{"compound": "reaction of F⁻ with SiF2-NH in ring SiF2NH(SiH2NH) in water, cleaving the Si-N bond (cluster model of silicon nitride)", "system": "3 extra explicit H2O, [etchant] = 1 M, associative pathway", "method": "PBE0-D3(BJ)/SMD//B3LYP-D4", "remark": "this method missed its lab check; ωB97M-V's Si-N barriers are far below those from measured etch rates", "Gibbs energy barrier at 25 °C (largest rise from the reactants or any minimum reached first) [kJ/mol]": 34.0, "log10 of the Eyring rate per bond in s⁻¹ (25 °C, 1 mol/L of etchant)": 6.8}
{"compound": "wet-etch step in which aqueous H2O2 breaks the Sc-O bond of the Sc2O3 cluster model ScF2(H2O)-OSc(OH)2(H2O) while keeping its own O-O bond", "system": "pathway with the entering group first bound to the metal, at 1 M etchant with 3 more explicit waters", "method": "ωB97M-V/SMD//B3LYP-D4", "remark": "this method missed its lab check; the metal has fewer neighbors than in many solids, so may react far more easily than its film; the metal may hold too few waters; ωB97M-V's barriers on metals are below measured ones; forms with a further bridge, which can be much lower, were left out", "Gibbs energy barrier at 25 °C (largest rise from the reactants or any minimum reached first) [kJ/mol]": 49.6, "log10 of the Eyring rate per bond in s⁻¹ (25 °C, 1 mol/L of etchant)": 4.1}
{"compound": "Si–Ge bond cleavage in SiH3-GeH3 (a cluster model of SiGe) by HF together with H3O⁺ in aqueous solution", "system": "with 3 extra waters treated explicitly, 1 mol L⁻¹ preassembled etchant, via an associative path other than the lowest path identified", "method": "ωB97M-V/C-PCM//B3LYP-D4", "remark": "this method missed its lab check; ωB97M-V's barriers for Ge and SiGe are far above those from measured etch rates", "Gibbs energy barrier at 25 °C (largest rise from the reactants or any minimum reached first) [kJ/mol]": 162.5}
{"compound": "H2PO4⁻-induced splitting of the Si–N bond of the water-solvated silicon nitride cluster Si(NHSiH3)(NH2)2-NH2", "system": "extra explicit waters: 3, etchant: 1 M, mechanism: associative, path: alternative to the lowest found", "method": "r2SCAN-D4/SMD//B3LYP-D4", "remark": "this method missed its lab check; ωB97M-V's Si-N barriers are far below those from measured etch rates", "Gibbs energy barrier at 25 °C (largest rise from the reactants or any minimum reached first) [kJ/mol]": 26.2}
{"compound": "Si–O cleavage reaction Si(OSiH3)(CH3)2–OSiH3 + HF + HCl in water (cluster model of low-k OSG)", "system": "+3 explicit H2O, [preassociated etchant] = 1 M, direct path, no adduct, not the lowest found", "method": "LC-ωPBE-D3(BJ)/SMD//B3LYP-D4", "remark": "this method missed its lab check", "Gibbs energy barrier at 25 °C (largest rise from the reactants or any minimum reached first) [kJ/mol]": 81.6}
{"compound": "reaction in which OH⁻, accompanied by N(CH3)4⁺, splits the Si–N bond of the silicon nitride model fragment Si(NH2)F2-NHSiH3 in an aqueous medium", "system": "associative mechanism, 3 additional explicit waters, preformed etchant complex at 1 mol/L", "method": "LC-ωPBE-D3(BJ)/SMD//B3LYP-D4", "remark": "this method missed its lab check; ωB97M-V's Si-N barriers are far below those from measured etch rates", "Gibbs energy barrier at 25 °C (largest rise from the reactants or any minimum reached first) [kJ/mol]": 54.4, "log10 of the Eyring rate per bond in s⁻¹ (25 °C, 1 mol/L of preassociated etchant)": 3.3}
{"compound": "aqueous-phase rupture of the Sn–N linkage in SnF3-NHSn(OH)3, a molecular model of surface-oxidised tin nitride, by water alone", "system": "pure-water hydrolysis, 3 explicit water molecules added", "method": "PBE0-D3(BJ)/SMD//B3LYP-D4", "remark": "this method missed its lab check; the metal has fewer neighbors than in many solids, so may react far more easily than its film; the metal may hold too few waters; ωB97M-V's barriers on metals are below measured ones; forms with a further bridge, which can be much lower, were left out", "Gibbs energy barrier at 25 °C (largest rise from the reactants or any minimum reached first) [kJ/mol]": 85.6, "log10 of the Eyring rate per bond in s⁻¹ (25 °C, in pure water)": -2.2}
{"compound": "H-rich nitride or polysilazane cluster SiH(NH2)2-H: Si-H bond cleavage by aqueous OH⁻", "system": "3 extra explicit H2O, [etchant] = 1 M, associative pathway", "method": "ωB97M-V/C-PCM//B3LYP-D4", "remark": "this method missed its lab check", "Gibbs energy barrier at 25 °C (largest rise from the reactants or any minimum reached first) [kJ/mol]": 60.8, "log10 of the Eyring rate per bond in s⁻¹ (25 °C, 1 mol/L of etchant)": 2.1}